Calculated properties

aluminum monosulfide (AlS) [P6_3/mmc, hexagonal] by HSE06 => theoretical direct band gap 3.15 eV
Mg2SiSe4 [Pnma, orthorhombic] by r2SCAN+rVV10 => ρ_calc 4.03 g/cc, decomposition energy (negative if stable) -26 meV/atom, cohesive energy 3.84 eV per atom
YGe3 [Cmcm, orthorhombic], (130) surface plane by r2SCAN => surface formation energy 0.9 J/m²
CsErS2 [R-3m] by HSEsol (remark: 4f levels left out) => theoretical Eg 2.9 eV